Simulation summary

- SiH2(NHtBu)2 adsorbed on bare β-Si3N4(0001), coverage 0.67 per nm², intact: RPBE-D3//r²SCAN+rVV10 (remark: not checked against measurements; partly dissociated, with a bond stretched by over 18%; the surface is metastable, as it has a lower form; at best metastable, as a reacted form is lower in r2SCAN+rVV10) ΔE_ads (negative means binding) -5.00 eV
- CH3 adsorbed on Si-terminated NbSi2(10-12) precovered with 16.3 F per nm², 1.53 nm² cell: r²SCAN+rVV10//rev-vdW-DF2 (remark: the same calculation in rev-vdW-DF2 missed its lab check on clean surfaces; the surface itself rearranges; the layer rearranges into a higher form than its reference, and a lower one may exist; the layer has a lower arrangement that the search missed; may include a further rebuilding of the surface) binding energy to the surface (negative if bound) -2.22 eV, adsorption energy penalty vs. the clean surface (positive = weaker binding) 0.30 eV
- adsorbed Si2H6 on Si-terminated Mo3Si(110) carrying 8.9 pre-adsorbed Cl per nm², 1.35 nm² cell: optB88-vdW//rev-vdW-DF2 (remark: the same calculation in rev-vdW-DF2 missed its lab check on clean surfaces; an adsorbed state may be short-lived) binding energy to the surface (negative if bound) -0.34 eV
- CH3CH(CH3)CH3 adsorbed on Al-terminated Ni2Al3(10-11): r²SCAN+rVV10//rev-vdW-DF2 (remark: the same calculation in rev-vdW-DF2 missed its lab check) binding energy to the surface (negative if bound) -0.40 eV, formation energy relative to CH4(g) and H2(g) 1.76 eV